When a (100)-oriented film of ScAu8Ag2 (about 14 Å thick, orientation given in the ordered crystal's axes, with zinc in place of the outermost silver) is calculated with vdW-DF3-opt2, the work function is 4.67 eV.
When Cu2HgSiS2Se2 in P1 is calculated with HSE, the lattice constant a is 5.605 Å, the lattice constant b is 5.615 Å, the lattice constant c is 6.631 Å, the density is 5.695 g/cm³, the mean distance to the nearest neighbour is 2.280 Å and the mean distance from Se to its 4 nearest neighbours is 2.466 Å.
When Pd_Rh in BaRhPt2Ga4 in R-3m (1 out of 4) is calculated with r2SCAN+SOC, the density of states within about 0.4 eV of the Fermi level is 0.372 states/eV per atom.
We ran HSE on a neutral In vacancy (site 2 of 2) in MnIn2GeO6 in R3 (40-atom cell, from the pure elements) (remark: doubtful: it includes the strain energy of another functional's geometry) and found that its defect formation energy is 5.01 eV.
We ran HSE on neutral V_Al in Y3Au2Al in P4/mmm (24-atom supercell) and found that its density of states within about 0.4 eV of the Fermi level is 0.532 states/eV per atom.
We ran HSE on the (010) surface of Sr2UCu2S5 in C2/m (5.9 Å film) (remark: doubtful) and found that its ionization potential is 4.33 eV.
We ran HISS on a (110)-oriented MgHfZrPd surface in P4mm (6.9 Å slab) and found that its work function is 3.75 eV.
When KCrO2 (potassium chromite) in C2/m is calculated with LDA+U, the calculated widest gap near the Fermi level is 3.002 eV and the calculated gap between filled and empty levels is 3.002 eV.